Simulation summary

| Crystal | Symmetry | System | Method | Remark | ΔE_sub [eV] |
|---|---|---|---|---|---|
| YPtSb | F-43m | Sc substituting for Y, 1 in 8 | MACE-MPA-0+D3(BJ) (machine-learned potential) | - | 0.19 |
| HfSiSe | P4/nmm | Br substituting for Se, under -1% of biaxial strain in the (001) plane, 1 in 16 | DFT (PBEsol) | doubtful | 0.86 |
| Zr₃Hf₃N₄O₆ | No. 8 | Si-on-N substitution (site 4 of 4), 1/8 substitution | MACE-MPA-0 (machine-learned potential) | - | 5.66 |
| W3Ge2Si4 | C2/m | Sb substituting for Si (next to 2 Ge, 3 Si and 5 W), 1 in 12 | SevenNet-l3i5 (machine-learned potential) | - | 2.05 |
| Sn₂GeSeTe₂ | No. 156 | P-on-Te substitution (next to 3 Ge and 3 Sn), 1/8 substitution | DFT-LDA | doubtful: it includes the strain energy of another functional's geometry | 0.73 |
| defect chalcopyrite cadmium indium telluride | - | Sb-on-Cd substitution, 1/5 substitution | r2SCAN+D3(BJ)-ATM | doubtful | 2.76 |
| Bi4S3Se3 | Pm | Si substituting for Bi (site 7 of 8), 1 in 16 | rVV10 | - | 1.02 |
| CaLiSb | No. 129 | Se-on-Sb substitution, +1% biaxial strain in the (001) plane (indexed on the ordered cell), 1 in 8 | DFT (PBEsol) | - | -0.44 |
| theta-Al2Cu | I4/mcm | Li substituting for Cu, 1 in 8 | DFT-LDA | - | 0.57 |
| HfZrMo4 | F-43m | V substituting for Hf, 1 in 4 | PET-OMat-S (machine-learned potential) | - | 1.57 |
| Cu2CdSnTe4 | I-42m | Zn substituting for Cu, 1 in 8 | DFT (PBE) | - | -0.53 |
| SiGe | No. 156 | Bi-on-Ge substitution, 1/18 substitution | PET-MAD-S 1.6 (machine-learned potential) | - | 1.45 |